Computed values

Q: What does r2SCAN give for rhombohedral Ba1 Cl6 K1 Rb1 Sr1 (space group R3) (remark: doubtful)?
A: The hole mass (harmonic mean over directions) is 6.038 m_e.

Task: estimate the r2SCAN result for tetragonal Ag2 Si1 Te4 Zn1 (space group I4̄2m).
Answer: hole mass (harmonic mean over directions) 0.187 m_e

Task: estimate the PBEsol result for tetragonal C2 Ga4 S1 Se1 (space group I4̄).
Answer: hole mass (harmonic mean over directions) 0.285 m_e, shear modulus (Hill average) 63.15 GPa, Young's modulus (Hill average) 158.4 GPa, elastic constant C11 168.0 GPa and elastic constant C12 72.83 GPa

Q: What does r2SCAN+D3(BJ)-ATM give for Ca2PtO4 (space group Cmmm) (remark: doubtful)?
A: The hole mass (harmonic mean over directions) is 1.720 m_e.

Task: estimate the PBEsol result for monoclinic S2 Se4 Te1 Zn7 (space group Cm).
Answer: hole mass (harmonic mean over directions) 0.312 m_e, shear modulus (Hill average) 29.53 GPa, Young's modulus (Hill average) 77.03 GPa, highest zone-centre vibration of the computed cell 320.4 cm⁻¹, energy of mixing from Zn7Se6Te and Zn7S6Te in the Imm2 structure 3.136 meV/atom and Poisson's ratio (Hill average) 0.304

Task: estimate the MGGAC result for monoclinic K2 S4 Sn1 Th1 (space group P2/m).
Answer: hole mass (harmonic mean over directions) 0.627 m_e

Q: What does PBEsol give for orthorhombic Bi2 O5 Zr1 (space group Cmc2₁) (remark: doubtful)?
A: The hole mass (harmonic mean over directions) is 1.588 m_e.

Q: What does r2SCAN+rVV10 give for Sr2TeI2 (space group P-3m1)?
A: The hole mass (harmonic mean over directions) is 0.675 m_e.

Task: estimate the HLE17 result for cubic Cd1 F6 Tl2 Zn1 (space group Fm3̄m) (remark: doubtful).
Answer: hole mass (harmonic mean over directions) 2.647 m_e

Q: What does HSE12 give for monoclinic Cr1 Rb1 S1 Te1 (space group Cm) (remark: doubtful)?
A: The hole mass (harmonic mean over directions) is 0.551 m_e.

Q: What does LDA give for GaAlN2 (space group P3m1)?
A: The hole mass (harmonic mean over directions) is 0.759 m_e.

Q: What does PBEsol give for BaSrZr2O6 (space group R3) (remark: doubtful)?
A: The hole mass (harmonic mean over directions) is 3.016 m_e.

Task: estimate the mTASK result for monoclinic Ca1 Se1 Sn1 Sr2 Te3 (space group Pm).
Answer: hole mass (harmonic mean over directions) 0.664 m_e

Q: What does HSE06 give for tetragonal Cu2 I4 Mn1 (space group I4̄2m)?
A: The hole mass (harmonic mean over directions) is 0.778 m_e and the largest spin moment on one atom is 4.636 μB.

Task: estimate the r2SCAN result for Zn3Se2Te (space group P3m1).
Answer: hole mass (harmonic mean over directions) 0.272 m_e

Q: What does PBEsol give for rhombohedral Be1 Bi2 Cs1 K3 (space group R3m)?
A: The hole mass (harmonic mean over directions) is 1.724 m_e, the shear modulus (Hill average) is 5.84 GPa, the Young's modulus (Hill average) is 15.09 GPa, the highest zone-centre vibration of the computed cell is 649.7 cm⁻¹, the energy of mixing from Cs4BeBi2 and K4BeBi2 in the R-3m structure is 9.412 meV/atom and the Poisson's ratio (Hill average) is 0.291.

Task: estimate the r2SCAN result for rhombohedral Al2 Li1 Nb1 O6 (space group R3).
Answer: hole mass (harmonic mean over directions) 2.298 m_e

Q: What does r2SCAN give for rhombohedral As2 Li4 Sr1 (space group R3̄m)?
A: The hole mass (harmonic mean over directions) is 0.395 m_e.

Q: What does PBEsol give for Rb2NaRhI6 (space group P-3m1)?
A: The hole mass (harmonic mean over directions) is 0.988 m_e, the shear modulus (Hill average) is 3.79 GPa, the Young's modulus (Hill average) is 9.81 GPa, the elastic constant C11 is 20.40 GPa, the elastic constant C12 is 6.78 GPa and the elastic constant C13 is 1.99 GPa.

Q: What does PBEsol+D3 give for rhombohedral Cd5 Mg1 Te7 Zn1 (space group R3m)?
A: The hole mass (harmonic mean over directions) is 0.204 m_e.

Task: estimate the r2SCAN result for rhombohedral Ba1 I6 K1 Rb1 Sr1 (space group R3).
Answer: hole mass (harmonic mean over directions) 1.118 m_e, highest zone-centre vibration of the computed cell 116.9 cm⁻¹ and energy of mixing from K2BaSrI6 and Rb2BaSrI6 in the R3 structure 1.586 meV/atom

Q: What does LDA give for Mg2AgAlTe4 (space group I-42m)?
A: The hole mass (harmonic mean over directions) is 0.363 m_e.

Task: estimate the PBEsol result for triclinic As4 Ge1 K3 Rb1 Sn1 (space group P1).
Answer: hole mass (harmonic mean over directions) 1.063 m_e, shear modulus (Hill average) 8.21 GPa, Young's modulus (Hill average) 21.72 GPa, highest zone-centre vibration of the computed cell 249.4 cm⁻¹, energy of mixing from K3RbGe2As4 and K3RbSn2As4 in the Cm structure 4.202 meV/atom and Poisson's ratio (Hill average) 0.324

Q: What does LDA give for cubic Ge1 Mg4 O8 Si1 (space group F4̄3m)?
A: The hole mass (harmonic mean over directions) is 2.114 m_e.